According to DFT-PBEsol, Cs4BrCl3 (space group Im-3m) has a calculated density of 4.261 g cm⁻³, an average nearest-neighbor distance of 3.568 Å, a lattice parameter along the a axis of 8.240 Å, a mean bond length at the Br site for 8-fold coordination of 3.568 Å and a mean bond length at the Cl site for 8-fold coordination of 3.568 Å. According to DFT-r2SCAN, Lu₄SO₅ (space group C2) has a calculated density of 8.892 g cm⁻³, an average nearest-neighbor distance of 2.200 Å, a lattice parameter along the a axis of 9.992 Å, a cell length b of 5.863 Å, a c of 6.512 Å and an interaxial angle β in the conventional cell of 127.4 deg. According to DFT-PBEsol, Ge2SnSiO8 (space group P1) has a calculated density of 3.388 g cm⁻³, an average nearest-neighbor distance of 1.717 Å, a lattice parameter along the a axis of 5.174 Å, a cell length b of 5.216 Å, a c of 8.758 Å and a mean bond length at the Si site for 4-fold coordination of 1.634 Å. At the DFT-PBEsol level, ordered Ga₂Te₀.₅S₁.₅Se (space group P1) shows a calculated density of 4.579 g cm⁻³, an average nearest-neighbor distance of 2.375 Å, a lattice parameter along the a axis of 6.579 Å, a cell length b of 6.671 Å, a c of 7.269 Å and a mean bond length at the S site for 3-fold coordination of 2.365 Å. At the DFT-PBE level, NaAg₃I₄ (sodium silver iodide) (space group P4̄3m) shows a calculated density of 4.617 g cm⁻³, an average nearest-neighbor distance of 2.901 Å, a lattice parameter along the a axis of 6.748 Å, a mean bond length at the Ag site for 4-fold coordination of 2.878 Å and a mean bond length at the Na site for 4-fold coordination of 3.063 Å. According to DFT-PBE, Sr5SbP2O12 (space group P2/m) has a calculated density of 5.279 g cm⁻³, an average nearest-neighbor distance of 1.972 Å, a lattice parameter along the a axis of 5.695 Å, a cell length b of 5.610 Å, a c of 8.014 Å and an interaxial angle β in the conventional cell of 91.16 deg. At the DFT-PBEsol level, intermetallic Ni₆CuInAu₄ (space group Pmm2) shows a calculated density of 12.03 g cm⁻³, an average nearest-neighbor distance of 2.468 Å, a lattice parameter along the a axis of 4.260 Å, a cell length b of 4.966 Å, a c of 8.603 Å and a mean bond length at the In site for 6-fold coordination of 2.589 Å. According to DFT-PBE, Ga₄Bi₃Sb (gallium bismuth antimonide) (space group I4mm) has a calculated density of 7.846 g cm⁻³, an average nearest-neighbor distance of 2.905 Å, a lattice parameter along the a axis of 6.576 Å, a c of 10.06 Å, a mean bond length at the Bi site for 4-fold coordination of 2.956 Å and a mean bond length at the Sb site for 4-fold coordination of 2.875 Å. At the DFT-PBE level, Pt₃SiGe (space group Cmcm) shows a calculated density of 14.20 g cm⁻³, an average nearest-neighbor distance of 2.514 Å, a lattice parameter along the a axis of 3.523 Å, a cell length b of 12.08 Å, a c of 7.541 Å and a mean bond length at the Ge site for 7-fold coordination of 2.659 Å. According to DFT-PBE, ordered Ba₀.₇₅Sr₀.₂₅ZrO₃ (space group Pm) has a calculated density of 5.861 g cm⁻³, an average nearest-neighbor distance of 2.245 Å, a lattice parameter along the a axis of 5.965 Å, a cell length b of 8.409 Å, a c of 5.968 Å and an interaxial angle β in the conventional cell of 90.28 deg. According to DFT-PBE, La4Mn2FeCoSn4 (space group I-42m) has a calculated density of 6.864 g cm⁻³, an average nearest-neighbor distance of 2.862 Å, a lattice parameter along the a axis of 6.535 Å, a c of 14.22 Å, a mean bond length at the Co site for 4-fold coordination of 2.734 Å and a mean bond length at the Fe site for 4-fold coordination of 2.730 Å. According to DFT-PBE, magnesium germanium arsenide (space group I4̄2d) has a calculated density of 4.011 g cm⁻³, an average nearest-neighbor distance of 2.515 Å, a lattice parameter along the a axis of 6.020 Å, a c of 11.28 Å and a mean bond length at the As site for 4-fold coordination of 2.555 Å. According to DFT-PBEsol, ordered HfTa₀.₂₅Nb₀.₇₅Re (space group P2/m) has a calculated density of 14.74 g cm⁻³, an average nearest-neighbor distance of 2.800 Å, a lattice parameter along the a axis of 5.445 Å, a cell length b of 5.291 Å, a c of 7.504 Å and an interaxial angle β in the conventional cell of 90.08 deg. According to DFT-PBE, ordered AlP₀.₈₇₅Sb₀.₁₂₅ (space group Cm) has a calculated density of 2.631 g cm⁻³, an average nearest-neighbor distance of 2.398 Å, a lattice parameter along the a axis of 26.82 Å, a cell length b of 3.947 Å, a c of 6.836 Å and an interaxial angle β in the conventional cell of 104.8 deg. According to DFT-PBE, TiSn2O6 (space group C222) has a calculated density of 3.142 g cm⁻³, an average nearest-neighbor distance of 1.876 Å, a lattice parameter along the a axis of 6.007 Å, a cell length b of 10.28 Å, a c of 6.528 Å and a mean bond length at the Ti site for 4-fold coordination of 1.813 Å. At the DFT-PBEsol level, Cu3AgBr4 (space group P-43m) shows a calculated density of 5.484 g cm⁻³, an average nearest-neighbor distance of 2.455 Å, a lattice parameter along the a axis of 5.720 Å, a mean bond length at the Ag site for 4-fold coordination of 2.630 Å and a mean bond length at the Cu site for 4-fold coordination of 2.430 Å.